First-principles data

* downeyite (selenium(IV) oxide): r2SCAN+rVV10 compression modulus 31 GPa
* Ti2Rb4NH2OF15 (P1, triclinic): r²SCAN compression modulus 19 GPa